| Crystal | Space group | Case | Theory | Result |
|---|---|---|---|---|
| wurtzite BP | P63mc | -2.4% uniaxial strain along [0001] | DFT (PBEsol) | strain energy per atom 10.02 meV per atom; axial stress under uniaxial loading (tensile positive) -11.82 GPa |
| AlInLi2Se4 | No. 82 | - | DFT (PBEsol) | long-wavelength refractive index n∞ averaged over polarisation directions 2.368; Δn (ne − no) 0.072 |
| SnGa2Mg4Ba | No. 123 | - | HSE06 hybrid DFT | calculated bandgap energy 0.00 eV |
| Au2Ba5O8 | No. 139 | - | HSE06 hybrid DFT | calculated Eg (direct) 2.867 eV |
| VHfI6 | No. 12 | +1.5% biaxial strain in the (0001) plane | CHGNet 0.3.0+D3(BJ) (machine-learned potential) | volume per atom 34.5 A^3/atom |
| B2PAs | I-42d | - | PET-MAD-S 1.6 (machine-learned potential) | volume per atom 12.6 A^3/atom |
| tin sesquiselenide | No. 12 | - | DFT-LDA | mean density of states in a window of roughly ±0.4 eV centred on EF 0.406 states/eV per atom |
| Zn2HgMgTe4 | No. 8 | - | r2SCAN meta-GGA | E_form -0.57 eV atom⁻¹ |